DFT results

According to r2SCAN, rhombohedral perovskite BiAlO₃ has a ρ of 8.47 g/cm3, a formation energy with respect to competing phases of 53 meV/atom and a cohesive energy of 5.14 eV per atom. In the lab, it shows a density of 8.201 g/cm³ (perovskite, from unit-cell volume).

According to r2SCAN, tetragonal EuCuSF (P4/nmm) has a ρ of 6.78 g/cm3 and a cohesive energy of 4.73 eV per atom.